Simulation summary

Formula; Case; Method; Q_Bader(K), q = -1 [e]
normal spinel MgAl2O4; potassium incorporated on the magnesium sublattice (K_Mg); r2SCAN meta-GGA; 0.78